DFT results

Compound & Space group & Case & Functional & Electron affinity [eV] \\
\hline
triclinic BiLaSrBaO6(010) slab & #2 & outermost layer O, subsurface O and O, from the bulk band edges & HSE06 & 3.00 \\
rhombohedral VCu3Te3Se(11-20) slab & #160 & outermost layer half a layer of Cu2Te2, subsurface CuVTeSe, from the bulk band edges & r2SCAN & 3.75 \\
tetragonal In2Ba3O5F2(100) slab & #139 & outermost layer In2Ba3O5F2, subsurface In2Ba3O5F2, from the bulk band edges & r2SCAN & 1.47 \\
monoclinic ZnSr2TeO6(110) slab & #12 & outermost layer half a layer of Zn, subsurface O, from the bulk band edges & HSE06 & 2.73 \\
triclinic Li2Rb2GeO4(010) slab & #2 & outermost layer O, subsurface Rb, from the bulk band edges & HSE06 & -0.56 \\
orthorhombic phosphorus nitride imide(010) slab & #19 & outermost layer H, subsurface N and N, from the bulk band edges & HSE06 & 1.99 \\
cubic TiSr6O8(100) slab & #225 & outermost layer Sr2TiO4, subsurface O, from the bulk band edges & r2SCAN & 0.65 \\
triclinic C16H26Cu2N4O12(010) slab & #2 & outermost layer H (out of H2O), subsurface half a layer of H, C, HO (out of H2O) and H, from the bulk band edges & r²SCAN+rVV10 & 3.50 \\